Computed values

When F replacing O (1-fold site) in ordered Sr0.5Ca0.5SO4 (P-3m1) (sublattice concentration 1/24) is calculated with AM05 (remark: doubtful: it includes the strain energy of another functional's geometry), the substitution energy is 1.21 eV. When a (010) slab of SrMgSn (Pnma) (7.3 Å thick layer) is calculated with r2SCAN, the surface energy σ is 0.84 J/m^2. When Li replacing Ag in Ca2Ag (I4/mmm) (sublattice concentration 1/9) is calculated with r²SCAN+SOC, the substitution energy is 0.63 eV. We ran PBEsol on Ca3Pt4Ga2 (C2/m) and found that its calculated energy band gap is 0.00 eV. We ran WC on a (10-10) slab of Nb2CoAl3 (P63/mmc) (4.4 Å thick layer) and found that its work function Φ is 3.72 eV. When a neutral Hf vacancy (next to 10 Hf and 3 Te) in Hf3Te (P1) (Hf-rich limit, 32-atom supercell) is calculated with PBEsol, the defect formation energy is 2.12 eV. When a (100) slab of K2CuVSe4 (Fddd) (5.5 Å thick layer) is calculated with HISS, the ionisation energy is 4.47 eV. When MnCr2O8 (P-3) is calculated with r2SCAN (remark: doubtful), the directionally averaged hole effective mass (harmonic mean) is 4.009 m0. We ran MS1 on Pd7In3 (C2/m) and found that its N(E) within ~0.4 eV of EF is 0.372 states/eV per atom. When a (010) slab of SnZnO2 (Pm) (15.3 Å thick layer) is calculated with vdW-DF2 (remark: doubtful: it includes the strain energy of another functional's geometry), the surface energy σ is 0.42 J/m^2. When the (110) surface of Cs2NaCrF6 (Fm-3m) (6.1 Å film) is calculated with HSE06, the avg. NN distance rNN is 2.129 Å, the distance between the top and bottom atomic planes of the slab is 5.352 Å and the minimum atomic pair distance r_min is 1.867 Å. We ran HSEsol on a neutral Pt vacancy in Rh2PtIn (P4/mmm) (32-atom host supercell) and found that its N(E) within ~0.4 eV of EF is 0.560 states/eV per atom. We ran r2SCAN on Fe replacing Si in monoclinic Cu2SiS3 (sublattice concentration 1/6) and found that its total spin moment per cell is 4 μB and its largest atomic spin magnetic moment is 3.445 μB. We ran r²SCAN+D3(BJ)-ATM on Ca substituting for La in orthorhombic LaGaO3 (Pnma) (1 in 8) and found that its calculated maximum gap around the Fermi energy is 4.360 eV and its calculated energy of the lowest unoccupied state relative to the highest occupied state is 0.000 eV. In experiments on undoped LaGaO3 (orthorhombic perovskite, Pnma), the band gap is 4.4 eV. We ran r2SCAN on a neutral Se interstitial in WMo3SSe7 (P3m1) (36-atom cell, from the pure elements) (remark: doubtful: it includes the strain energy of another functional's geometry) and found that its defect formation energy is 2.34 eV. We ran rVV10 on Bi replacing Te (site 3 of 4) in TaMo3S4Te4 (Pm) (sublattice concentration 1/8) and found that its N(E) within ~0.4 eV of EF is 0.320 states/eV per atom. When Mn substituting for Cu in Cu2ZnSnS4 (I-42m) (12.5% Mn) is calculated with r2SCAN (remark: doubtful: the moment doesn't fit the electron count, so bands are partly filled on this k-mesh), the total spin moment per cell is 4.667 μB and the largest atomic spin magnetic moment is 4.273 μB. We ran HSE06 on S replacing Se (site 2 of 2) in Tl2Se3 (P-1) (sublattice concentration 1/18) and found that its calculated maximum gap around the Fermi energy is 1.074 eV and its calculated energy of the lowest unoccupied state relative to the highest occupied state is 1.074 eV. When Zn replacing Ge in Ni2ZrGe2 (I4/mmm) (sublattice concentration 1/10) is calculated with BEEF-vdW, the N(E) within ~0.4 eV of EF is 0.697 states/eV per atom. When an atomically thin sheet of NbS2F2 (P-1) (2 ML) is calculated with r²SCAN+D3(BJ)-ATM+SOC, the cleaving energy is 0.24 J/m^2. We ran PBEsol on a (001) slab of Ca2Pd2In3 (C2/m) (13.6 Å thick layer) and found that its surface energy σ is 1.15 J/m^2. When Br replacing Se (site 1 of 2) in LaIr4Se8 (R-3m) (sublattice concentration 1/16) is calculated with MS-PBEl (remark: doubtful: it includes the strain energy of another functional's geometry), the substitution energy is -0.13 eV. We ran HSE03 on MgAu5Bi (P4/mmm) and found that its N(E) within ~0.4 eV of EF is 0.319 states/eV per atom. We ran r2SCAN on C substituting for N (site 6 of 7) in HfZr5TiN7 (Cm) (1 in 21) and found that its substitution energy is 1.37 eV.